First-principles data

formula & space group & case & theory & remark & result \\
\hline
Al1 N1 & - & V$_\text{N}$-B$_\text{Al}$, charge +3, Cs symmetry, local vibrational mode: the 2nd highest of 2 & DFT (r2SCAN) & may lie within the host's longitudinal optical band & ¹¹B→¹⁰B isotope shift of the harmonic frequency for the defect's B atom 26.4 cm-1 \\
As1 Ga1 & - & V$_\text{As}$-N$_\text{As}$, charge +3, Cs symmetry, local vibrational mode: the 3rd highest of 3 & DFT (r2SCAN) & - & isotopic shift in harmonic frequency on replacing the defect's ¹⁴N with ¹⁵N -12.8 cm-1 \\
Al1 As1 & - & O$_\text{As}$-O$_\text{As}$, charge +2, C2v symmetry, local vibrational mode: the 2nd highest of 10 found about its light atoms, shared by the defect's O and O & DFT (r2SCAN) & further local modes may be missing & change in harmonic vibrational wavenumber when oxygen-18 replaces both oxygen-16 atoms of the defect -17.1 cm-1 \\
3C-SiC & No. 216 & C$_\text{Si}$-B$_\text{Si}$, 3C polytype, charge 0, Cs symmetry, local vibrational mode: the 3rd highest of 6, mostly of atoms other than the defect's C and B, in a phonon gap & DFT (r2SCAN) & its lab check passed, but had no case like this & ¹¹B→¹⁰B isotope shift of the harmonic frequency for the defect's B atom 1.3 cm-1 \\
Ga1 N1 & - & F$_\text{i}$-Be$_\text{Ga}$, charge 0, C1 symmetry, local vibrational mode: the highest of 5 & DFT (r2SCAN) & may lie within the host's longitudinal optical band & harmonic ¹⁴N → ¹⁵N isotope shift for an N atom 1.80 Å from the defect Be atom -11.3 cm-1 \\